NF3 adsorbed on α-cristobalite SiO2(101) with a mixed termination of 2.4 trimethylsiloxy and 2.4 OH nm⁻², coverage 0.61 per nm², reacted: split into CH3NF2 (with CH3 from the surface, unbound) and F (on Si), 1 F-N bond opened by HSE06-D3//r²SCAN+rVV10 (remark: not checked against measurements; one of several forms of this termination; other products may be lower) => reactive chemisorption energy, gas-phase reference (negative = exothermic) -3.62 eV
NH2* + O* → NH* + OH* step on the (100) surface of CoSi with mixed Co/Si termination by harmonic transition-state theory on rev-vdW-DF2 (remark: this method missed its lab check on barriers) => log₁₀(k1/s⁻¹), forward step, per site with θ = 1 for each adsorbed reactant, T = 200 °C 2.5, log₁₀(k1/s⁻¹), forward step, per site with θ = 1 for each adsorbed reactant, T = 300 °C 4.3, log₁₀(k1/s⁻¹), forward step, per site with θ = 1 for each adsorbed reactant, T = 400 °C 5.6, log10 of the backward rate constant in site⁻¹ s⁻¹ at 300 °C and unit coverages 7.5
amorphous Al2O3 with 7.2 OH per nm², O atom (bonded to C, and to Al of the surface) of intact adsorbed HCHO, coverage 0.90 per nm² by PBEsol ΔSCF on r²SCAN+rVV10 geometries (remark: one small patch, and a learned potential made the glass; the surface is metastable, as it has a lower form; at best metastable, as a reacted form is lower; less sure, as electrons probably drifted into a level that the hole pulls down) => BE(O 1s) relative to E_vac of the surface prior to adsorption (single-line experimental calibration) 539.21 eV, O 1s chemical shift referenced to the substrate's own O 1s line 3.17 eV
clean TiN (100) facet, reaction Mo(MeCp)(CO)2(NO) → O* + C8H7MoNO2* (Mo(MeCp)(CO)2(NO) = dicarbonyl(methylcyclopentadienyl)(nitrosyl)molybdenum) at a full inhibitor layer of bis(dimethylamino)dimethylsilane (bound by SiMe2(NMe2)2 → SiC4H12N* + C2H6N*; 1.1 per nm²), surface cell area 1.78 nm², p = 10 Pa by transition-state theory on optB88-vdW//r²SCAN+rVV10 (remark: not checked against measurements; from a constrained structure, not a true saddle; its electronic state is in doubt; the rate leaves out the wait in a deeper state, so may be far too fast; the top may be a constrained point on the way into the layer; with estimated vibrations) => log10(r_net / s⁻¹) per site at 150 °C, competing reactions neglected -0.4, log10(r_net / s⁻¹) per site at 250 °C, competing reactions neglected -0.7, log10(r_net / s⁻¹) per site at 350 °C, competing reactions neglected -1.0
the reaction SiOC(CH3)(CHC(CH3)(O))* → acac* + Si* on Ru/Si-terminated CsCl-type RuSi(110), acac: acetylacetonate by r²SCAN+rVV10//rev-vdW-DF2 (remark: the same calculation in rev-vdW-DF2 missed its lab check) => activation energy from the adsorbed reactant 1.10 eV
electron-impact fragmentation of HfHCl3 gas into the cation HfHCl2⁺ and the atomic anion Cl⁻ by CCSD(T)//ωB97X-D3(BJ) (remark: not checked against measurements) => thermochemical reaction threshold ΔE(0 K) 9.45 eV
a free-standing (110) film of 8 cation layers cut from monoclinic (P21/c) Hf0.5Zr0.5O2, Hf and Zr in alternate planes, with 1 × (O replaced by NH) on each face per 38 Å² cell by r²SCAN+rVV10 (remark: not checked against measurements; sensitive to the arrangement of H) => distance between cation planes 1 and 2, counting from the side with the higher vacuum potential 1.284 Å, distance between cation planes 2 and 3, counting from the side with the higher vacuum potential 2.250 Å, distance between cation planes 3 and 4, counting from the side with the higher vacuum potential 1.442 Å, distance between cation planes 4 and 5, counting from the side with the higher vacuum potential 2.168 Å, distance between cation planes 5 and 6, counting from the side with the higher vacuum potential 1.440 Å, distance between cation planes 6 and 7, counting from the side with the higher vacuum potential 2.250 Å
La1 Mg1 Rh1 (Pnma, No. 62), at the r2SCAN equilibrium geometry, lattice constants ordered b < a < c by DFT (r2SCAN) => Sharvin conductance per unit area through the (001) plane 0.197 ×10¹⁵ S/m², Sharvin conductance per unit area through the (100) plane 0.259 ×10¹⁵ S/m², Sharvin conductance per unit area through the (010) plane 0.341 ×10¹⁵ S/m², Sharvin conductance per unit area through the (110) plane 0.324 ×10¹⁵ S/m², Sharvin conductance per unit area through the (101) plane 0.256 ×10¹⁵ S/m², Sharvin conductance per unit area through the (011) plane 0.338 ×10¹⁵ S/m²